1. Mg4S2SeTe in I-42m: DFT (LDA) V/N 25.0 Å^3/atom
2. SrZn2GaGe in Imm2: DFT-PBEsol V/N 19.6 Å^3/atom
3. In<sub>4</sub>NP<sub>2</sub>Sb in P-4m2: TPSS V/N 25.2 Å^3/atom
4. CuIn<sub>2</sub>PS<sub>2</sub> in I-4m2: DFT-PBEsol (remark: doubtful) c-axis component of the lattice thermal conductivity tensor at 300 K 7.730 W m-1 K-1
5. P<sub>4</sub>S<sub>5</sub> in P2<sub>1</sub>: DD-RSH-CAM computed smallest direct gap 3.867 eV
6. LuScAsTe in R3m: AM05 density of states within about 0.2 eV of the Fermi energy 0.479 states/eV per atom, ⟨v<sub>F</sub>⟩ 3.970 10⁵ m/s
7. LaYO<sub>3</sub> in Imma: DFT-HSE06 computed band-gap energy 5.27 eV
8. ZrRu<sub>4</sub>Ga<sub>3</sub> in P4/mmm: DFT-PBEsol elastic stiffness c33 331.1 GPa, elastic stiffness c44 101.3 GPa, Poisson's ratio (Hill) 0.313, longitudinal wave velocity of the polycrystalline aggregate 5.785 km s⁻¹, S-wave velocity of the polycrystalline material 3.019 km s⁻¹, elastic-constant Debye temperature T<sub>D</sub> 415.3 K
9. Ca<sub>2</sub>RhPdGa in Imm2: r²SCAN+SOC density of states within about 0.2 eV of the Fermi energy 0.416 states/eV per atom
10. stannite-type Cu<sub>2</sub>ZnGeTe<sub>4</sub>, +0.75% uniaxial strain along [100]: DFT-PBEsol V/N 26.6 Å^3/atom
11. La<sub>2</sub>YMg in Pmmm: rev-vdW-DF2 density of states within about 0.2 eV of the Fermi energy 1.254 states/eV per atom, ⟨v<sub>F</sub>⟩ 2.441 10⁵ m/s
12. Y2CN2O2 in P63/mmc, +0.75% uniaxial strain along [0001]: DFT-r2SCAN a-axis length 3.699 angstrom, length of lattice vector c 16.49 angstrom, calculated density 4.247 g cm⁻³, average nearest-neighbor distance 1.796 angstrom, minimum distance from O to its nearest neighbors 2.222 angstrom, maximum first-shell O–neighbour separation r<sub>max</sub> 2.313 angstrom
13. Ag<sub>2</sub>SiS<sub>3</sub> in Cc, -1% uniaxial strain along [010]: HISS computed band-gap energy 3.11 eV
14. SrCa<sub>2</sub>Au<sub>3</sub> in P4/mmm: DFT-PBEsol formation energy -0.72 eV per atom
15. HfZrO<sub>4</sub> in P-4m2: DFT-HSE06 computed band-gap energy 5.74 eV
16. Li<sub>3</sub>SeO<sub>4</sub>F in P-43m: WC CBM effective mass 0.71 mₑ
17. rhombohedral BaBiO<sub>3</sub> in R-3, -1.6% uniaxial strain along [0001]: DFT-HSE06 computed smallest direct gap 2.111 eV, strain energy E<sub>s</sub> 1.780 meV/atom, uniaxial stress (+ tensile, − compressive) -2.187 GPa
18. Cd<sub>3</sub>Ir<sub>2</sub>Ag in P4/mmm: r²SCAN-L density of states within about 0.4 eV of the Fermi energy 0.492 states/eV per atom
19. TiPtPd<sub>2</sub> in P4/mmm: DFT-HSE06 computed band-gap energy 0.00 eV
20. HfTaCSb in P6<sub>3</sub>mc: PET-OMat-S (machine-learned potential) V/N 16.7 Å^3/atom
21. SnGeSi in C2/m: PET-OMat-S (machine-learned potential) V/N 26.2 Å^3/atom
22. BaAgAl<sub>2</sub>Si in Imm2: PET-MAD-S 1.6 (machine-learned potential) (remark: without LO-TO splitting) ω<sub>max</sub>(Γ) 313 cm-1
23. WMoTaC<sub>3</sub> in P-6: DFT-PBEsol (remark: without LO-TO splitting) ω<sub>max</sub>(Γ) 659 cm-1
24. Cu2B2SSe3 in C2: DFT-PBEsol elastic-constant Debye temperature T<sub>D</sub> 421.2 K